Calculated properties

Q: What does HSE06 band edges on the r2SCAN+rVV10 line-up give for a shorted parallel-plate capacitor made of (0001)-oriented WZ AlN and (111)-oriented, titanium-terminated TiC electrodes (8 cation monolayers, single-domain state, abrupt contacts to rs-TiC strained onto the film) (remark: this method missed its lab check)?
A: The Schottky barrier for electrons Φ_Bn (P away from the contact) is 2.14 eV, the electron Schottky barrier height with polarization pointing toward the interface is 2.96 eV, the hole barrier height for polarization directed away from the interface is 3.55 eV and the depth of the valence-band maximum below the electrode Fermi level (P toward the interface) is 2.73 eV.

Task: estimate the HSE06 on r2SCAN geometries result for an H atom (of a hydroxyl; nearest O at 0.990 and 1.90 Å; its O has Zn at 2.00 Å (which has 4 O), Zn at 2.12 Å (5 O), Zn at 2.19 Å (5 O)) at interstitial H (charge +1; as a hydroxyl; nearest metals Zn at 2.4 Å, Zn at 2.5 Å, Zn at 2.6 Å, Zn at 2.8 Å and Zn at 2.9 Å) in a-InGaZnO (In:Ga:Zn = 1:3:6) (remark: such values missed their lab check, which had only other elements; a learned potential made the glass; includes a lasting rearrangement of the glass).
Answer: nuclear quadrupole coupling constant C_Q of ²H 0.224 MHz and quadrupolar asymmetry parameter η_Q 0.02

Task: estimate the HSE06 (partly with r2SCAN force constants) + T-matrix and Boltzmann transport result for P on Hf's site in monoclinic HfO2 (P21/c) (charge -1, P relaxed off the site, no free-carrier scattering, averaged over directions) (remark: the same calculation in r2SCAN missed its lab check on dopants that give free carriers; the defect's scattering is probably a little low; the host's anharmonic force constants fit less well than usual).
Answer: defect concentration giving Δκ_L/κ_L,0 = −10% at room temperature 5.4e+19 per cm³ and defect concentration giving Δκ_L/κ_L,0 = −50% at room temperature 8.2e+20 per cm³

Task: estimate the r2SCAN-D4//ωB97X-D3(BJ) result for gaseous NFBr2 (name: dibromofluoroamine) (remark: not checked against measurements).
Answer: adiabatic ionization energy (AIE) 9.67 eV, vertical electron affinity 1.34 eV, AEA (highly stretched anion) 2.68 eV and anion VDE (highly stretched anion) 3.45 eV

Task: estimate the ωB97M-V//ωB97X-D3(BJ) result for the gas-phase ligand exchange Co(CH2CHCH2)(CO)3 + SiH2Cl2 → CoCl(CO)3 + SiH2ClCH2CHCH2 (remark: not checked against measurements).
Answer: 298 K activation enthalpy for the triplet channel measured from the separated-reactant asymptote 107.6 kJ/mol

Task: estimate the LAK ΔSCF on r2SCAN geometries result for a Ga atom (neighbours O at 1.85, 1.86 and 1.87 Å; H at 1.67 Å; nearest metal Zn at 3.08 Å; 1.67 Å from the defect) at an O vacancy holding one H (charge -1; as H on metal; the missing O was bonded to 2 Ga and 1 Zn; nearest metals Zn at 1.7 Å, Ga at 1.8 Å, Ga at 2.6 Å, Zn at 2.9 Å and In at 3.2 Å) in a-InGaZnO (In:Ga:Zn = 2:1:2) (remark: not checked against measurements; a learned potential made the glass; it may ionize in a larger cell; metals trap two of the electrons, and in HSE06 such forms are almost never as stable as charge +1; includes a lasting rearrangement of the glass; without the cell's charged background, about 0.2 eV higher per unit of positive charge).
Answer: Ga 2p XPS binding energy shift vs. the mean over Ga atoms in the defect-free film 0.19 eV

Task: estimate the r2SCAN+rVV10 result for a C atom (in C12H27HfO3; bonded to O and 3 C; one of 3 alike) of the adsorbed product of the step O-H* + Hf(OtBu)4 → O-Hf(OtBu)3* + tBuOH on hydroxylated α-Al2O3 (0001) facet with bridge-bonded OH at a surface concentration of 15.3/nm² (coverage 0.73 × 10¹⁴ cm⁻²) (remark: the product may have lower forms).
Answer: C–O bond length 1.42 angstrom, shortest C–C bond length 1.52 angstrom, largest bond length d(C–C) 1.53 angstrom and height relative to the topmost heavy atom of the surface before adsorption 3.4 angstrom

Task: estimate the r2SCAN ΔSCF on r2SCAN+rVV10 geometries result for a C atom (bonded to 3 H and Al; one of 2 alike) of intact adsorbed AlMe2Cl on bare MgO(100) (coverage 0.71 per nm²) (remark: its lab check passed, but had no case like this).
Answer: binding energy E_b of the carbon 1s level with respect to the vacuum level of the surface without adsorbates (calibrated to one measured line) 287.88 eV